Ga3PAs2 (Pm) was studied in r2SCAN+D4, where its calculated energy gap equals 1.45 eV.
Within DFT-PBEsol, a neutral v(P) center (4-fold site) in Ba3Cu4P4 (#164) (pure-element reservoirs, 33-atom supercell) is found to have an energy of formation of 0.73 eV.
A Sr(Ba) center in Ba2AuGa3Al4 (#115) (1/8 substitution) was studied in DFT-r2SCAN, where its unit cell dimension a equals 4.509 Å, its unit-cell parameter c equals 11.05 Å, its average distance from the dopant site to its 16 nearest neighbors equals 3.489 Å and its change in cell volume per atom equals -0.856 %.
Within rMS-RPBEl, Ti4MnBi2 (#140) is found to have a near-Fermi-level density of states (DOS, window half-width ≈ 0.4 eV) of 0.761 states/eV per atom, a spin polarization near E_F of 13.64 % and a highest spin moment of any atom of 1.259 μB.
The (110) surface of Ir3CoSi2 (Pmc21) (10.4 Å film) was studied in HSEsol (remark: doubtful), where its E_vac − E_F equals 5.07 eV.
A (001)-oriented surface of Pd6NiIn5 (#71) (6.5 Å thick) was studied in DFT-r2SCAN, where its average distance from each atom to its closest neighbor equals 2.716 Å, its separation of the film's two opposite outermost atomic planes equals 4.787 Å and its shortest nearest-neighbor distance equals 2.646 Å.
Within MS2, Pd6AgAlGa (#42) is found to have a calculated energy gap of 0.00 eV.
Within PET-OMat-S (machine-learned potential), a neutral Ni(i) center in Y5Ni2Bi (#69) (pure-element reservoirs, 32-atom supercell) is found to have an energy of formation of 0.32 eV.
YLu3W4N12 (#5) was studied in DFT-HSE06, where its volumetric mass density equals 8.312 g cm⁻³, its average distance from each atom to its closest neighbor equals 1.909 Å, its unit cell dimension a equals 11.15 Å, its b lattice parameter equals 9.489 Å, its unit-cell parameter c equals 6.223 Å and its β angle of the conventional unit cell equals 113.0 degrees.
Within TASK, an atomically thin sheet of CoTeI (#11) (2-layer slab) is found to have a CBM depth below vacuum of 3.97 eV.
As substituting for Sn in Sr2SnO4 (P42/ncm) (1 in 4) was studied in DFT-PBEsol (remark: doubtful), where its M_tot per cell equals 0.109 μB and its highest spin moment of any atom equals 0.021 μB.
A (10-10) film of WCr2 (about 8 Å thick, with Fe for the outermost Cr) was studied in DFT-PBEsol, where its calculated energy gap equals 0.00 eV.
Within DFT-PBEsol, the (100) surface of Ba2LaRh (P4/nmm) (10.2 Å film) is found to have a calculated energy gap of 0.00 eV.
Within DFT-r2SCAN, a neutral H(i) center in BeCd4SSe4 (#160) (pure-element reservoirs, 40-atom supercell) is found to have an energy of formation of 2.19 eV.
Within PBE0-1/3, a P(S) center (next to 1 Ba and 5 Sr) in BaSr3S4 (#65) (1/16 substitution) is found to have a calculated E_gap (HOMO-LUMO) of 2.630 eV, a M_tot per cell of 1 μB and a highest spin moment of any atom of 0.682 μB.
Within DFT-PBEsol, K2NaLiTe2 (#115) is found to have a calculated largest energy gap near the Fermi level of 2.209 eV and a calculated E_gap (HOMO-LUMO) of 2.209 eV.
Within r2SCAN+rVV10, NiMoO4 (#63) is found to have a magnetic moment per atom of 0.33 Bohr magnetons per atom.
ScTiPd2 (#123) was studied in vdW-DF3-opt2, where its near-Fermi-level density of states (DOS, window half-width ≈ 0.4 eV) equals 1.158 states/eV per atom.
Within HISS+SOC, a Ga(Ge) center in LaGe (#62) (25% Ga-doped) is found to have a near-Fermi-level density of states (DOS, window half-width ≈ 0.4 eV) of 0.640 states/eV per atom.
Within DFT-HSE06, a Co(Pt) center in La2PtAuZn4 (#38) (1/4 substitution) is found to have a near-Fermi-level density of states (DOS, window half-width ≈ 0.4 eV) of 0.413 states/eV per atom.
Within PBEsol+SOC, MgHfSb (#129) is found to have a near-Fermi-level density of states (DOS, window half-width ≈ 0.2 eV) of 0.297 states/eV per atom.
A (110)-oriented surface of AuInSn (#216) (9.3 Å thick) was studied in DFT-r2SCAN (remark: doubtful), where its E_vac − E_F equals 4.33 eV.
W2NCl8 (#2) was studied in DFT-HSE06, where its near-Fermi-level density of states (DOS, window half-width ≈ 0.4 eV) equals 0.254 states/eV per atom.
Within DFT-HSE06, Cd4STe3 (#31) is found to have a calculated largest energy gap near the Fermi level of 1.585 eV and a calculated E_gap (HOMO-LUMO) of 1.585 eV.